PBEsol predicts that monoclinic HgK2Te2 [C2/m, monoclinic] has an average volume per atom of 42 A^3/atom.